{"formula": "AsN3Th3", "sg": "R3m", "xc": "derived from the RPA on the volume (on r²SCAN's orbitals)", "Th mass concentration at the RPA equilibrium volume [g/cm3]": 8.47}
{"formula": "InLiO6Si2 pyroxene", "xc": "DFT-HSE06", "theoretical minimum direct band gap [eV]": 5.93}
{"formula": "AsBi2S2", "sg": "C2/m", "xc": "r²SCAN+rVV10", "enthalpy of formation [eV per atom]": -0.3}
{"formula": "Fe3Sn4", "sg": "C2/m", "xc": "DFT-r2SCAN", "enthalpy of formation [eV per atom]": 0.1}